We ran r2SCAN+rVV10 on Pd₂SnBi₂ [P2₁/m] and found that its volume is 22.7 Å³ per atom.